Formula	Space group	System	Theory	Shear modulus [GPa]	Young's modulus [GPa]	experimental value
Fe4ScSi2	Pnnm, no. 58	-	r²SCAN	81	204	-
AuMg2	Pnma, no. 62	no spin	r²SCAN	24.4	64.9	-
CrLiO3	R3c, no. 161	-	r²SCAN	34	90	-
Ru3V5B12	P-6m2, no. 187	-	r²SCAN	214	516	-
MoCrC	Pna21	-	r²SCAN	130	323	-
Hf2Ta2B2C3	P-3m1	-	r²SCAN	228.1	541	-
β-TeO2	Pbca, no. 61	-	r2SCAN+rVV10	19	50	TeO2 (P41212): Young's modulus 45 GPa; TeO2 (paratellurite, P41212): shear modulus 20.4 GPa (298 K, isotropic average)
Pd2Ni	Immm, no. 71	-	PBEsol	69	187	-
MnGeO4	Pmn2_1, no. 31	-	r2SCAN+U	138	350	-
SnCsI3	Pnma, no. 62	-	r²SCAN	7	19	-
CuFeO2	Pca21	-	r2SCAN+U	19	52	-
Ti4Cr2La9N18	C2/m, no. 12	-	r²SCAN	73	189	-
GaY2P	Cmcm, no. 63	-	r²SCAN	50	124	-
CoCuF8	C2/c, no. 15	-	r²SCAN	13	34	-
TiMnO3F	Cc, no. 9	-	r2SCAN+U	80	210	-
1T-VS2	-	-	r2SCAN+rVV10	32	76	-
Cd2OTe	I-42d	-	r²SCAN	15	41	-
delafossite ScAgO2	-	-	r²SCAN	40	109	-
Ta2SrH6	Cc, no. 9	-	r²SCAN	61	153	-
Zn3HgS4	Pmn2_1, no. 31	-	r²SCAN	29	76	-
Cs2ZnSn	Cmcm	-	r²SCAN	4	11	-
V2Fe4BeSi	R-3m	-	r²SCAN	172	423	-
Zn2NiBa2P3	P6_3/mmc, no. 194	-	r²SCAN	41	102	-
Fe5O8	P2_1/c, no. 14	-	r2SCAN+U	83	217	-